Compound  Space group  System  Functional  Surface energy γ [J/m2]
CsNaTiO3  Cmcm  (112)-oriented surface  r2SCAN  0.55
TaRhGa  P-62m  (10-11)-oriented surface  r2SCAN  2.03
Sr2Bi2O5  P21/m  (100) surface  r2SCAN  0.17
YWB4  Pbam  (041)-oriented surface  r2SCAN+rVV10  2.76
Ni2ZnGe2  P-3m1  (01-11)-oriented surface, no spin  r2SCAN  1.15
NiRhGe2  Pmc21  (010) surface, no spin  r2SCAN  1.64
NiZnSb2  P-3m1  (01-11)-oriented surface, no spin  r2SCAN  0.58
MnCo4Ga5  P4/mmm  (001)-oriented surface  r2SCAN  1.48